Boltzmann equation in r2SCAN+rVV10 gives Ag₃Cd₃Ga₁₁Te₂₀ in R3 an off-diagonal share of the phonon thermal conductivity at room temperature (r2SCAN including dispersion interactions) of 11 %, a κ_L anisotropy (max/min) at room temperature from the r²SCAN phonon BTE of 1.07, a smallest principal value of the lattice thermal conductivity tensor at room temperature from the Boltzmann transport equation with r²SCAN of 0.93 W m-1 K-1, a mean fractional phonon linewidth ⟨Γ/ω⟩ at room temperature from vdW-corrected r²SCAN of 2.4 % and a r2SCAN BTE lattice thermal conductivity at room temperature, averaged over x, y and z of 0.95 W m-1 K-1. Boltzmann equation in r2SCAN+rVV10 predicts that NiAs-type magnesium telluride has an off-diagonal share of the phonon thermal conductivity at room temperature (r2SCAN including dispersion interactions) of 5.00 %, a κ_L anisotropy (max/min) at room temperature from the r²SCAN phonon BTE of 1.49, a smallest principal value of the lattice thermal conductivity tensor at room temperature from the Boltzmann transport equation with r²SCAN of 2.52 W m-1 K-1, a mean fractional phonon linewidth ⟨Γ/ω⟩ at room temperature from vdW-corrected r²SCAN of 4.6 % and a r2SCAN BTE lattice thermal conductivity at room temperature, averaged over x, y and z of 2.93 W m-1 K-1. Boltzmann equation in r2SCAN+rVV10 predicts that CsDySb₂Te₅ in Pnma has an off-diagonal share of the phonon thermal conductivity at room temperature (r2SCAN including dispersion interactions) of 28 %, a κ_L anisotropy (max/min) at room temperature from the r²SCAN phonon BTE of 2.68, a smallest principal value of the lattice thermal conductivity tensor at room temperature from the Boltzmann transport equation with r²SCAN of 0.35 W m-1 K-1, a mean fractional phonon linewidth ⟨Γ/ω⟩ at room temperature from vdW-corrected r²SCAN of 4.6 % and a r2SCAN BTE lattice thermal conductivity at room temperature, averaged over x, y and z of 0.59 W m-1 K-1. Boltzmann equation in r2SCAN+rVV10 gives VTe₄ in P4/mcc an off-diagonal share of the phonon thermal conductivity at room temperature (r2SCAN including dispersion interactions) of 2.00 %, a κ_L anisotropy (max/min) at room temperature from the r²SCAN phonon BTE of 2.06 and a mean fractional phonon linewidth ⟨Γ/ω⟩ at room temperature from vdW-corrected r²SCAN of 0.9 %. Boltzmann equation in r2SCAN+rVV10 predicts that Cu₂ZnSnTe₂Se₂ in C2 has an off-diagonal share of the phonon thermal conductivity at room temperature (r2SCAN including dispersion interactions) of 1.00 % and a mean fractional phonon linewidth ⟨Γ/ω⟩ at room temperature from vdW-corrected r²SCAN of 1.9 %. Boltzmann equation in r2SCAN+rVV10 predicts that MgCdZnAs₂ in P2₁/m has an off-diagonal share of the phonon thermal conductivity at room temperature (r2SCAN including dispersion interactions) of 27 %, a κ_L anisotropy (max/min) at room temperature from the r²SCAN phonon BTE of 1.62, a smallest principal value of the lattice thermal conductivity tensor at room temperature from the Boltzmann transport equation with r²SCAN of 0.94 W m-1 K-1, a mean fractional phonon linewidth ⟨Γ/ω⟩ at room temperature from vdW-corrected r²SCAN of 7.7 % and a r2SCAN BTE lattice thermal conductivity at room temperature, averaged over x, y and z of 1.17 W m-1 K-1. Boltzmann equation in r2SCAN+rVV10 gives Rb₃KGa₄O₈ in P2₁2₁2₁ an off-diagonal share of the phonon thermal conductivity at room temperature (r2SCAN including dispersion interactions) of 50 %, a mean fractional phonon linewidth ⟨Γ/ω⟩ at room temperature from vdW-corrected r²SCAN of 4.3 % and a r2SCAN BTE lattice thermal conductivity at room temperature, averaged over x, y and z of 1.30 W m-1 K-1. Boltzmann equation in r2SCAN+rVV10 gives BaSr3Zn4Sn19 in R3m an off-diagonal share of the phonon thermal conductivity at room temperature (r2SCAN including dispersion interactions) of 53 %, a κ_L anisotropy (max/min) at room temperature from the r²SCAN phonon BTE of 1.04, a smallest principal value of the lattice thermal conductivity tensor at room temperature from the Boltzmann transport equation with r²SCAN of 0.30 W m-1 K-1, a mean fractional phonon linewidth ⟨Γ/ω⟩ at room temperature from vdW-corrected r²SCAN of 5.4 % and a r2SCAN BTE lattice thermal conductivity at room temperature, averaged over x, y and z of 0.30 W m-1 K-1. Boltzmann equation in r2SCAN+rVV10 gives Sr₄Dy₄AgCu₂AuTe₆Se₆ in Pm an off-diagonal share of the phonon thermal conductivity at room temperature (r2SCAN including dispersion interactions) of 33 %, a κ_L anisotropy (max/min) at room temperature from the r²SCAN phonon BTE of 2.49, a smallest principal value of the lattice thermal conductivity tensor at room temperature from the Boltzmann transport equation with r²SCAN of 0.39 W m-1 K-1, a mean fractional phonon linewidth ⟨Γ/ω⟩ at room temperature from vdW-corrected r²SCAN of 5.1 % and a r2SCAN BTE lattice thermal conductivity at room temperature, averaged over x, y and z of 0.64 W m-1 K-1.